Computed values

| formula | symmetry | method | volume [Å³ per atom] |
|---|---|---|---|
| CrNi₃Pd₄ | C2/m, No. 12 | r2SCAN | 13 |